Simulation summary

r2SCAN gives CdHg2Se3 in Cmc2_1, #36 an average distance between Hg and its 4 nearest neighbours of 2.682 angstrom.

r2SCAN predicts that CdHg5S2Se4 in P1 has an average distance between Hg and its 4 nearest neighbours of 2.647 angstrom.

r2SCAN gives CdHgZn2Sn4Sb8 in C2 an average distance between Hg and its 4 nearest neighbours of 2.772 angstrom and an average distance between Cd and its 4 nearest neighbours of 2.772 angstrom.

r2SCAN predicts that Cd3HgSSe3 in Amm2, #38 has an average distance between Hg and its 4 nearest neighbours of 2.644 angstrom.

PBEsol predicts that Mg2ZnHgTe4 in Pm, #6 has an average distance between Hg and its 4 nearest neighbours of 2.815 angstrom and an average distance between Zn and its 4 nearest neighbours of 2.652 angstrom.

PBEsol gives Mg2Zn2SnHg3Te8 in C2, #5 an average distance between Hg and its 4 nearest neighbours of 2.829 angstrom and an average distance between Sn and its 4 nearest neighbours of 3.027 angstrom.

r2SCAN gives Cd2Hg2S2SeTe in Amm2, #38 an average distance between Hg and its 4 nearest neighbours of 2.673 angstrom.

PBEsol gives ordered Cd0.75Hg0.25Te in Amm2, #38 an average distance between Hg and its 4 nearest neighbours of 2.829 angstrom.

PBEsol gives Cd2ZnHg5S6Se2 in P1 an average distance between Hg and its 4 nearest neighbours of 2.580 angstrom.

HSE06 gives ordered Hg0.6Zn0.4S in Cm, #8 an average distance between Hg and its 4 nearest neighbours of 2.555 angstrom.

HSE06 gives AgCdHgAlS4 in Ama2, #40 an average distance between Hg and its 4 nearest neighbours of 2.623 angstrom.

r2SCAN predicts that Cu4ZnHgSn2Se6Te2 in Cm has an average distance between Hg and its 4 nearest neighbours of 2.707 angstrom and an average distance between Zn and its 4 nearest neighbours of 2.548 angstrom.